1. cubic Cu [Fm-3m], substitutional Al-P pair (both on Cu sites), 108-site supercell, 2.71 Å apart, on lattice sites 2.53 Å apart, sharing 4 host neighbours: RPBE on rescaled r2SCAN geometries (remark: the same calculation in r2SCAN missed its lab check on indium's pairs in Cu and Ag) Eb (positive if bound) -0.065 eV